Calculations on the (101) surface of Pb2SeTe [I41/amd] (11.2 Å film) with LAK yield an E_vac − E_VBM of 4.7 eV. Calculations on a (11-20)-oriented surface of trigonal ordered Mg0.25Cd0.25Zn0.5Te [P3m1, No. 156] (6.6 Å slab) with DFT (r2SCAN) yield an E_vac − E_VBM of 5.8 eV. Calculations on a (010)-oriented surface of double perovskite Ca2CrSbO6 (11.0 Å slab) with HSE12s yield an E_vac − E_VBM of 6.4 eV. Calculations on the (010) surface of SrPb4Se5 [Immm] (9.2 Å film) with hybrid DFT (HSE06) yield an E_vac − E_VBM of 4.8 eV. Calculations on the point defect S_O in a sheet of GeO (germanium monoxide) (1 in every 16 substituted) with DFT (r2SCAN) (remark: doubtful) yield an E_vac − E_VBM of 5.8 eV. Calculations on a film with its surfaces parallel to the (010) planes of Cl1 Cs2 H1 O1 (~9 Å thick, indexed on the ordered crystal's axes, outermost Cs replaced by Tl) with DFT (PBEsol) yield an E_vac − E_VBM of 4.5 eV. Calculations on a film with its surfaces parallel to the (100) planes of Cd1 K2 Si1 Te4 (~13 Å thick, indexed on the ordered crystal's axes, outermost Te replaced by S) with DFT (LDA) yield an E_vac − E_VBM of 5.2 eV. With DFT (PBEsol), we obtain for the point defect Ga_In (site 1 of 4) in a sheet of ordered InSe0.75S0.25 (Ga doping level: 12.5%) an E_vac − E_VBM of 6.1 eV. Calculations on the (110) surface of Rb2PdCl3I [Amm2] (6.2 Å film) with WC yield an E_vac − E_VBM of 5.2 eV. Calculations on a (100)-oriented surface of orthorhombic As1 Ca2 Cd1 Sb1 [Cmc21, No. 36] (8.8 Å slab) with TASK yield an E_vac − E_VBM of 3.5 eV. Calculations on a (11-20)-oriented surface of hexagonal Ba1 K1 Sb1 [P63/mmc, No. 194] (8.9 Å slab) with DFT (r2SCAN) yield an E_vac − E_VBM of 2.9 eV. With DFT (PBEsol), we obtain for a 2D form of Se1 Te2 (remark: doubtful) an E_vac − E_VBM of 5.7 eV. With WC, we obtain for a (11-20)-oriented surface of hexagonal Ag1 Ba2 Li1 P2 [P-6m2, No. 187] (11.1 Å slab) an E_vac − E_VBM of 3.2 eV. With DFT (PBEsol), we obtain for a (11-20)-oriented surface of rhombohedral Ho1 S2 Tl1 [R-3m, No. 166] (4.0 Å slab) (remark: not the ground state) an E_vac − E_VBM of 5.3 eV. Calculations on a (010)-oriented surface of orthorhombic Cl1 Lu1 O3 Se1 [Pnma, No. 62] (6.8 Å slab) with DFT (PBEsol) yield an E_vac − E_VBM of 7.3 eV. Calculations on a (11-20)-oriented surface of rhombohedral Au1 Br1 Ca2 O2 [R-3m, No. 166] (7.5 Å slab) with MGGAC yield an E_vac − E_VBM of 4.6 eV. Calculations on a (110)-oriented surface of orthorhombic K3 Nb1 O2 S2 [Fmm2, No. 42] (13.7 Å slab) with HISS yield an E_vac − E_VBM of 6.3 eV. With vdW-DF3-opt2, we obtain for a (11-20)-oriented surface of delafossite ScCuO2 [R-3m, No. 166] (6.4 Å slab) an E_vac − E_VBM of 4.8 eV. With HISS, we obtain for the (100) surface of CsRbTlSb [Imm2] (9.2 Å film) an E_vac − E_VBM of 2.4 eV. With hybrid DFT (HSE06), we obtain for a (010) film of Hg3ZnS4 (about 8 Å thick (on the ordered crystal's own axes)) an E_vac − E_VBM of 6.3 eV. With DFT (LDA), we obtain for a sheet of Ge3As2P [C2/m] (1 layer) an E_vac − E_VBM of 5.6 eV. Calculations on a sheet of AsSe2 [C2/m] (2 layers) with vdW-DF2 yield an E_vac − E_VBM of 5.3 eV. With hybrid DFT (HSE06), we obtain for a (0001)-oriented surface of rhombohedral Cr1 Mg1 O3 [R-3, No. 148] (9.1 Å slab) an E_vac − E_VBM of 8.3 eV. With rVV10, we obtain for a 2D form of rhombohedral YBr3 (yttrium bromide) [R-3, No. 148] (1-layer-thick film) an E_vac − E_VBM of 7.6 eV. With hybrid DFT (HSE06), we obtain for a (100)-oriented surface of tetragonal Cl4 Cs2 O2 Os1 [I4/mmm, No. 139] (7.2 Å slab) an E_vac − E_VBM of 7.0 eV. With vdW-DF3-opt2, we obtain for a (010) film of BeZnS2 (about 7 Å thick ({110} on the underlying cubic axes), with Se for the outermost S) an E_vac − E_VBM of 6.1 eV. Calculations on a (11-20)-oriented surface of trigonal Ba1 O6 Pt1 Te1 [P312, No. 149] (10.5 Å slab) with HISS (remark: doubtful: the cells may differ in a second way, such as a distortion that only some of them made, so their differences needn't come from the stated change) yield an E_vac − E_VBM of 7.3 eV. With DFT (PBEsol), we obtain for a (100)-oriented surface of orthorhombic Be1 Cd4 Te5 [Imm2, No. 44] (4.4 Å slab) an E_vac − E_VBM of 5.5 eV. With rVV10, we obtain for a 2D form of rhombohedral H1 Se2 V1 [R3m, No. 160] (2L) an E_vac − E_VBM of 5.6 eV. With PBEsol+D3(BJ), we obtain for a 2D form of triclinic I1 Si2 Te2 [P-1, No. 2] (4L) an E_vac − E_VBM of 4.5 eV. With vdW-DF, we obtain for a 2D form of monoclinic In1 S1 Sb1 Te2 [Pm, No. 6] (1-layer-thick film) (remark: doubtful) an E_vac − E_VBM of 5.4 eV. With BEEF-vdW, we obtain for a sheet of Bi3Sb3S4Te5 [P1] (1 layer) (remark: doubtful) an E_vac − E_VBM of 5.4 eV.